First-principles data

Calculations on an In atom (bonded to 6 O at 2.13 to 2.24 Å) in amorphous In-Ga oxide (In:Ga = 2:1) (defect-free, quenched sample 5) with LAK on r2SCAN geometries (remark: such values missed their lab check, which had only other elements; a learned potential made the glass) yield a quadrupole coupling constant C_Q of ¹¹⁵In of -150 MHz.